DFT results

monoclinic Cl₅KPbSn in C2/c, 119Sn nuclear gamma resonance (NGR) spectrum / r2SCAN+rVV10 / δ(Sn) relative to CaSnO₃ or SnO₂ 3.94 mm/s / quadrupole splitting (QS) at the Sn site 0.81 mm/s / principal EFG component Vzz at the Sn site -9.47 ×10²¹ V/m² / quadrupole asymmetry parameter for tin 0.40
NaTiF5 in C2/c / HSE06 / computed band gap 6.31 eV